orthorhombic MnSnSb$_2$O$_8$ in Cmmm, (010) surface plane, terminated by 2 O over MnSnSb$_2$O$_4$ | r2SCAN meta-GGA | perpendicular relaxation of the outermost oxygen atoms away from the slab's central plane: 0.02 angstrom
orthorhombic PbIBr in Pnma, O$_{Br}$ defect, at the chemical potential limit most favorable to the defect | r²SCAN+rVV10 with HSE06 band edges | defect formation enthalpy with the Fermi energy at midgap: 0.85 eV
orthorhombic Sr$_2$ZnO$_3$ in Pnma, V$_{Zn}$ defect, at the chemical potential limit most favorable to the defect | r²SCAN with HSE06 band edges (remark: further charges may be stable) | defect formation enthalpy with the Fermi energy at midgap: 0.58 eV
rhombohedral ordered ZnTe$_{0.5}$Se$_{0.5}$ in R3m, H$_{i}$ defect | r²SCAN+rVV10 with HSE06 band edges | (+/−) CTL above the VBM: 0.83 eV | (+/−) CTL below the CBM: 0.72 eV
orthorhombic Ta$_5$B$_6$ in Cmmm | r2SCAN meta-GGA | ΔH$_f$: -0.8 eV per atom
Sr2FeMoO6 in I4/m | r2SCAN meta-GGA | net magnetization: 0.4 μB/atom; vs expt.: saturation moment per atom = 0.326 μB (tetragonal double perovskite, 5 K, 11.69% Fe/Mo antisite defects)
orthorhombic Bi$_3$GaS$_6$ in Cmc2$_1$, V$_{S}$ defect, at (0.16, 0.03, 0.29) on the 8b Wyckoff position | r²SCAN+rVV10 with HSE06 band edges (remark: further charges may be stable) | (2+/0) CTL above the VBM: 1.59 eV | (2+/0) CTL below the CBM: 0.56 eV
monoclinic RbGaCr$_2$O$_8$ in C2/m, Ga$_{i}$ defect | r²SCAN with HSE06 band edges | (3+/2+) CTL above the VBM: 0.87 eV | (3+/2+) CTL below the CBM: 2.89 eV | (2+/+) CTL above the VBM: 2.56 eV | (2+/+) CTL below the CBM: 1.20 eV | (+/0) CTL above the VBM: 2.63 eV | (+/0) CTL below the CBM: 1.13 eV